{"compound": "Mn3O5Y", "space_group": "P6_3/mmc", "method": "r2SCANh", "formation energy [eV per atom]": -2.6}
{"compound": "O5Zn3Zr", "space_group": "Pca2_1", "method": "r2SCAN", "formation energy [eV per atom]": -2.3}
{"compound": "CuTi2Te4", "space_group": "Fd-3m", "method": "r2SCAN", "formation energy [eV per atom]": -0.7}
{"compound": "AuTe3Y4", "space_group": "Cmmm", "method": "r2SCAN+rVV10", "formation energy [eV per atom]": -1.4}
{"compound": "LaVMnB6", "space_group": "Imm2", "method": "r2SCAN", "formation energy [eV per atom]": -0.6}
{"compound": "O9V8", "space_group": "R-3c", "method": "r2SCAN+U", "formation energy [eV per atom]": -2.2}
{"compound": "N15O3W10", "space_group": "Cm", "method": "HSE06", "formation energy [eV per atom]": -0.6}
{"compound": "Cs3TeO4I", "space_group": "P3m1", "method": "r2SCAN", "formation energy [eV per atom]": -1.5}
{"compound": "BaC5Ga4", "space_group": "P2_1/m", "method": "r2SCAN+rVV10", "formation energy [eV per atom]": -0.2}
{"compound": "Ir5O2TaTh2", "space_group": "I4/mmm", "method": "r2SCAN", "formation energy [eV per atom]": -1.6}
{"compound": "B2MgO6Ti", "space_group": "C2/c", "method": "r2SCAN+U", "formation energy [eV per atom]": -2.9}
{"compound": "Zn3MoO6", "space_group": "R3", "method": "r2SCAN", "formation energy [eV per atom]": -1.8}
{"compound": "Mo2MnIr9", "space_group": "R-3m", "method": "r2SCAN+rVV10", "formation energy [eV per atom]": -0.3}
{"compound": "BrCu2I", "space_group": "P3m1", "method": "r2SCAN", "formation energy [eV per atom]": -0.3}
{"compound": "RuSe6Sn2", "space_group": "C2/m", "method": "r2SCAN+rVV10", "formation energy [eV per atom]": -0.2}
{"compound": "BCo2PSe6", "space_group": "P2_1/m", "method": "r2SCAN+rVV10", "formation energy [eV per atom]": -0.3}